Computed values

We ran r2SCAN meta-GGA on Y3Rh4Ga2 (C2/m, monoclinic) and found that its real part of the dielectric function at 633 nm is -1.3 and its dielectric loss factor ε″ at 633 nm wavelength is 17.
We ran r2SCAN meta-GGA on Sr2RhPd3In4 (P-4m2, tetragonal) and found that its real part of the dielectric function at 633 nm is -11 and its dielectric loss factor ε″ at 633 nm wavelength is 11.
When MgHfPdAg (F-43m, cubic) is calculated with r2SCAN meta-GGA, the real part of the dielectric function at 633 nm is -2.3 and the dielectric loss factor ε″ at 633 nm wavelength is 7.8.
When SrIrInGa (R3m, rhombohedral) is calculated with r2SCAN meta-GGA, the real part of the dielectric function at 633 nm is -7.0 and the dielectric loss factor ε″ at 633 nm wavelength is 14.